Simulation summary

With LAK on r2SCAN geometries, we obtain for an In atom (bonded to 5 O; 3.93 Å from the defect) at interstitial H (charge +1; as a hydroxyl; nearest metals Zn at 2.4 Å, Zn at 2.6 Å, In at 2.6 Å, In at 2.8 Å and In at 3.0 Å) in amorphous indium-zinc oxide (1:1 In:Zn) (remark: such values missed their lab check, which had only other elements; a learned potential made the glass) a ¹¹⁵In quadrupole coupling C_Q (eQV_zz/h) of -412 MHz. With HSE06 on r2SCAN geometries, we obtain for an In atom (neighbours O at 2.21, 2.23, 2.26, 2.27 and 2.32 Å; H at 1.86 Å; nearest metal In at 3.32 Å; 1.86 Å from the defect) at an O vacancy holding one H (charge +1; as H on metal; the missing O was bonded to 3 In; nearest metals In at 2.3 Å, In at 2.7 Å, In at 2.8 Å, In at 2.8 Å and In at 3.6 Å) in am-In2O3 (remark: such values missed their lab check, which had only other elements; a learned potential made the glass) a ¹¹⁵In quadrupole coupling C_Q (eQV_zz/h) of -205 MHz and a η_Q of 0.69. Calculations on an In atom (bonded to 6 O; 3.61 Å from the defect) at an O vacancy (charge +2; the missing O was bonded to 3 In and 1 Ga; nearest metals In at 2.1 Å, Ga at 2.3 Å, In at 2.5 Å, In at 3.0 Å and Ga at 3.3 Å) in am-InGaZnO4 with r2SCAN (remark: such values missed their lab check, which had only other elements; a learned potential made the glass; includes a lasting rearrangement of the glass) yield a ¹¹⁵In quadrupole coupling C_Q (eQV_zz/h) of 200 MHz and a η_Q of 0.56. Calculations on an In atom (bonded to 6 O; to 5 O without the defect; 3.42 Å from the defect) at interstitial H (charge -1; as a hydroxyl; nearest metals Ga at 2.3 Å, In at 2.7 Å, In at 2.7 Å, Zn at 3.1 Å and In at 3.2 Å) in a-In–Ga–Zn–O with cation ratio In:Ga:Zn = 3:1:2 with LAK on r2SCAN geometries (remark: such values missed their lab check, which had only other elements; a learned potential made the glass; metals trap two of the electrons, and in HSE06 such forms are almost never as stable as charge +1; includes a lasting rearrangement of the glass) yield a ¹¹⁵In quadrupole coupling C_Q (eQV_zz/h) of 141 MHz. Calculations on an In atom (bonded to 6 O; 2.82 Å from the defect) at interstitial H (charge -1; as H on metal; nearest metals In at 1.8 Å, In at 2.1 Å, In at 2.8 Å, In at 2.8 Å and In at 2.8 Å) in a-In–Ga–Zn–O with cation ratio In:Ga:Zn = 10:1:1 with r2SCAN (remark: such values missed their lab check, which had only other elements; a learned potential made the glass; usually not the lowest form at this charge) yield a ¹¹⁵In quadrupole coupling C_Q (eQV_zz/h) of 127 MHz and a η_Q of 0.48. Calculations on an In atom (bonded to 5 O; 3.58 Å from the defect) at an O vacancy holding one H (charge +1; as H on metal; the missing O was bonded to 1 In, 2 Ga and 1 Zn; nearest metals Ga at 1.8 Å, Zn at 2.0 Å, Ga at 2.3 Å, In at 2.6 Å and In at 3.3 Å) in a-In–Ga–Zn–O with cation ratio In:Ga:Zn = 2:1:3 with HSE06 on r2SCAN geometries (remark: such values missed their lab check, which had only other elements; a learned potential made the glass) yield a ¹¹⁵In quadrupole coupling C_Q (eQV_zz/h) of 188 MHz. Calculations on an In atom (bonded to 5 O at 2.06 to 2.44 Å) in a-In–Ga–Zn–O with cation ratio In:Ga:Zn = 1:2:1 (quenched, defect-free, sample ID 1) with r2SCAN with semicore states (remark: such values missed their lab check, which had only other elements; a learned potential made the glass) yield a ¹¹⁵In quadrupole coupling C_Q (eQV_zz/h) of -324 MHz. With r2SCAN, we obtain for an In atom (bonded to 6 O at 2.12 to 2.27 Å) in a-In–Ga–Zn–O with cation ratio In:Ga:Zn = 3:2:1 (quenched, defect-free, sample ID 2) (remark: such values missed their lab check, which had only other elements; a learned potential made the glass) a ¹¹⁵In quadrupole coupling C_Q (eQV_zz/h) of 157 MHz and a η_Q of 0.81. With r2SCAN, we obtain for an In atom (bonded to 5 O; 3.75 Å from the defect) at an O vacancy (charge 0; the missing O was bonded to 1 In, 1 Ga and 2 Zn; nearest metals Ga at 1.7 Å, Zn at 1.9 Å, Zn at 2.0 Å, In at 2.9 Å and Ga at 3.2 Å) in a-In–Ga–Zn–O with cation ratio In:Ga:Zn = 4:2:3 (remark: such values missed their lab check, which had only other elements; a learned potential made the glass) a ¹¹⁵In quadrupole coupling C_Q (eQV_zz/h) of 208 MHz and a η_Q of 0.13. Calculations on an In atom (bonded to 5 O and 1 H; to 5 O without the defect; 1.92 Å from the defect) at interstitial H (charge -1; as H on metal; nearest metals In at 1.8 Å, In at 1.9 Å, Zn at 2.9 Å, In at 3.0 Å and Zn at 3.4 Å) in amorphous indium-zinc oxide (2:1 In:Zn) with r2SCAN (remark: such values missed their lab check, which had only other elements; a learned potential made the glass; usually not the lowest form at this charge) yield a ¹¹⁵In quadrupole coupling C_Q (eQV_zz/h) of 65 MHz and a η_Q of 0.80. With HSE06 on r2SCAN geometries, we obtain for an In atom (bonded to 6 O; 3.88 Å from the defect) at an O vacancy (charge 0; the missing O was bonded to 4 In; nearest metals In at 2.1 Å, In at 2.2 Å, In at 2.6 Å, In at 2.7 Å and Zn at 3.3 Å) in amorphous indium-zinc oxide (5:1 In:Zn) (remark: such values missed their lab check, which had only other elements; a learned potential made the glass; the structure isn't a minimum in HSE06) a ¹¹⁵In quadrupole coupling C_Q (eQV_zz/h) of 162 MHz. Calculations on an In atom (with a share of the trapped electrons; neighbours O at 2.13, 2.17, 2.20 and 2.63 Å; nearest metal In at 2.92 Å; 4.36 Å from the defect) at interstitial H (charge -1; as a hydroxyl; nearest metals Ga at 2.4 Å, Zn at 2.6 Å, In at 2.8 Å, In at 2.9 Å and Ga at 3.2 Å) in a-In–Ga–Zn–O with cation ratio In:Ga:Zn = 1:4:1 with r2SCAN (remark: such values missed their lab check, which had only other elements; a learned potential made the glass; metals trap two of the electrons, and in HSE06 such forms are almost never as stable as charge +1) yield a ¹¹⁵In quadrupole coupling C_Q (eQV_zz/h) of -269 MHz and a η_Q of 0.56. With HSE06 on r2SCAN geometries, we obtain for an In atom (bonded to 4 O and 1 H; to 4 O without the defect; 1.90 Å from the defect) at interstitial H (charge -1; as H on metal; nearest metals Zn at 1.7 Å, In at 1.9 Å, Ga at 2.9 Å, Zn at 3.4 Å and Zn at 3.5 Å) in amorphous In-Ga-Zn oxide (In:Ga:Zn = 1:1:2) (remark: such values missed their lab check, which had only other elements; a learned potential made the glass; usually not the lowest form at this charge) a ¹¹⁵In quadrupole coupling C_Q (eQV_zz/h) of 272 MHz. Calculations on an In atom (neighbours O at 2.08, 2.11, 2.19, 2.23, 2.46 and 2.48 Å; nearest metal Ga at 3.17 Å; 2.74 Å from the defect) at interstitial H (charge +1; as a hydroxyl; nearest metals In at 2.7 Å, In at 2.8 Å, In at 2.8 Å, In at 3.0 Å and In at 3.0 Å) in amorphous indium-gallium oxide (3:1 In:Ga) with HSE06 on r2SCAN geometries (remark: such values missed their lab check, which had only other elements; a learned potential made the glass; includes a lasting rearrangement of the glass) yield a ¹¹⁵In quadrupole coupling C_Q (eQV_zz/h) of 283 MHz and a η_Q of 0.70. Calculations on an In atom (neighbours O at 2.09, 2.15, 2.17 and 2.24 Å; H at 1.90 Å; nearest metal In at 3.21 Å; 1.9 Å from the defect) at an O vacancy holding one H (charge -1; as H on metal; the missing O was bonded to 4 In; nearest metals In at 2.1 Å, In at 2.3 Å, In at 2.3 Å, In at 2.6 Å and Ga at 3.1 Å) in amorphous In-Ga oxide (In:Ga = 1:1) with r2SCAN (remark: such values missed their lab check, which had only other elements; a learned potential made the glass; it may ionize in a larger cell; metals trap two of the electrons, and in HSE06 such forms are almost never as stable as charge +1) yield a ¹¹⁵In quadrupole coupling C_Q (eQV_zz/h) of 339 MHz and a η_Q of 0.26. With LAK on r2SCAN geometries, we obtain for an In atom (bonded to 5 O at 2.09 to 2.22 Å) in amorphous In-Ga-Zn oxide (In:Ga:Zn = 5:1:3) (defect-free, quenched sample 3) (remark: such values missed their lab check, which had only other elements; a learned potential made the glass; the sign means little, as η is near 1) a ¹¹⁵In quadrupole coupling C_Q (eQV_zz/h) of -152 MHz. Calculations on an In atom (bonded to 5 O at 2.07 to 2.26 Å) in a-In–Ga–Zn–O with cation ratio In:Ga:Zn = 2:1:1 (quenched, defect-free, sample ID 3) with r2SCAN (remark: such values missed their lab check, which had only other elements; a learned potential made the glass) yield a ¹¹⁵In quadrupole coupling C_Q (eQV_zz/h) of -71 MHz and a η_Q of 0.38. Calculations on an In atom (bonded to 6 O; 3.86 Å from the defect) at interstitial H (charge -1; as H on metal; nearest metals Ga at 1.5 Å, Ga at 2.2 Å, Ga at 2.8 Å, Ga at 3.1 Å and Ga at 3.7 Å) in amorphous In-Ga oxide (In:Ga = 1:2) with r2SCAN (remark: such values missed their lab check, which had only other elements; a learned potential made the glass; usually not the lowest form at this charge; includes a lasting rearrangement of the glass) yield a ¹¹⁵In quadrupole coupling C_Q (eQV_zz/h) of 62 MHz and a η_Q of 0.84. With r2SCAN, we obtain for an In atom (bonded to 6 O; 3.80 Å from the defect) at an O vacancy holding one H (charge -1; as H on metal; the missing O was bonded to 1 In and 2 Zn; nearest metals Zn at 1.9 Å, Zn at 1.9 Å, In at 2.5 Å, Zn at 3.0 Å and Ga at 3.1 Å) in a-In–Ga–Zn–O with cation ratio In:Ga:Zn = 1:1:4 (remark: such values missed their lab check, which had only other elements; a learned potential made the glass; metals trap two of the electrons, and in HSE06 such forms are almost never as stable as charge +1; includes a lasting rearrangement of the glass; the sign means little, as η is near 1) a ¹¹⁵In quadrupole coupling C_Q (eQV_zz/h) of 132 MHz and a η_Q of 0.91. With r2SCAN, we obtain for an In atom (bonded to 6 O at 2.08 to 2.46 Å) in a-In–Ga–Zn–O with cation ratio In:Ga:Zn = 4:1:1 (quenched, defect-free, sample ID 3) (remark: such values missed their lab check, which had only other elements; a learned potential made the glass) a ¹¹⁵In quadrupole coupling C_Q (eQV_zz/h) of -112 MHz and a η_Q of 0.37. Calculations on an In atom (bonded to 5 O at 2.07 to 2.26 Å) in a-In–Ga–Zn–O with cation ratio In:Ga:Zn = 3:1:1 (quenched, defect-free, sample ID 1) with HSE06 on r2SCAN geometries (remark: such values missed their lab check, which had only other elements; a learned potential made the glass) yield a ¹¹⁵In quadrupole coupling C_Q (eQV_zz/h) of 191 MHz. With LAK on r2SCAN geometries, we obtain for an In atom (bonded to 5 O; 3.74 Å from the defect) at interstitial H (charge +1; as a hydroxyl; nearest metals Ga at 2.5 Å, Ga at 2.5 Å, Ga at 2.7 Å, Ga at 2.8 Å and Ga at 3.1 Å) in amorphous indium-gallium oxide (1:5 In:Ga) (remark: such values missed their lab check, which had only other elements; a learned potential made the glass) a ¹¹⁵In quadrupole coupling C_Q (eQV_zz/h) of -320 MHz. With LAK on r2SCAN geometries, we obtain for an In atom (bonded to 5 O; 3.99 Å from the defect) at an O vacancy (charge 0; the missing O was bonded to 1 In, 1 Ga and 1 Zn; nearest metals Ga at 1.4 Å, Zn at 1.6 Å, In at 2.4 Å, Ga at 3.1 Å and In at 3.4 Å) in a-In–Ga–Zn–O with cation ratio In:Ga:Zn = 1:3:2 (remark: such values missed their lab check, which had only other elements; a learned potential made the glass) a ¹¹⁵In quadrupole coupling C_Q (eQV_zz/h) of 188 MHz. With LAK on r2SCAN geometries, we obtain for an In atom (bonded to 5 O at 2.08 to 2.22 Å) in amorphous In-Ga-Zn oxide (In:Ga:Zn = 2:3:1) (defect-free, quenched sample 1) (remark: such values missed their lab check, which had only other elements; a learned potential made the glass) a ¹¹⁵In quadrupole coupling C_Q (eQV_zz/h) of 184 MHz.